DFT results

Compound  Symmetry  Case  Functional  Remark  Result
LaLuGa2O6  I-42m  -  r²SCAN+rVV10  -  formation energy -2.96 eV atom⁻¹
ZrWN2  P-3m1  -  PET-OMat-S (machine-learned potential)  without LO-TO splitting  highest phonon wavenumber at q = 0 (without LO–TO splitting) 756 cm^-1
trigonal vanadium niobium carbide (VNbC)  P3m1  -  DFT (r2SCAN)  -  volume per atom 12.5 Å³ per atom
tetragonal rhenium molybdenum oxide (ReMoO<sub>6</sub>)  P4/mmm  +2% (001) biaxial strain, out-of-plane dimension fixed  CHGNet 0.3.0 (machine-learned potential)  -  strain energy per atom 13.94 meV/atom; direction-averaged in-plane stress σ<sub>ip</sub> (positive for tension) 7.854 GPa
rhombohedral SiGe  R-3m  -  MS2  doubtful: it includes the strain energy of another functional's geometry  formation energy 0.03 eV atom⁻¹
tetragonal potassium lanthanum titanium oxide (KLaTi<sub>2</sub>O<sub>6</sub>)  P4/mmm  -  hybrid DFT (HSE06)  -  theoretical E<sub>g</sub> 3.32 eV
monoclinic NbS<sub>2</sub>Cl<sub>2</sub>  C2/m  -0.8% strain applied along the [100] axis  GLLB-SC  -  average electron effective mass 1.99 m0
NbZrC2  P4/mmm  -  DFT (r2SCAN)  -  volume per atom 12.1 Å³ per atom